DFT (PBE) gives $\mathrm{Va_{N}}^{0}$ (next to 6 Ti) in ZrTi$_2$N$_3$ (P$\bar{3}$m1) (24-atom cell) an average DOS within approximately ±0.4 eV of the Fermi level of 0.440 states/eV per atom.
DFT (PBE) gives Cu$_2$AlInF$_8$ (Immm) (remark: doubtful) an average DOS within approximately ±0.4 eV of the Fermi level of 0.207 states/eV per atom and a spin polarisation in the vicinity of the Fermi level of -26.78 %.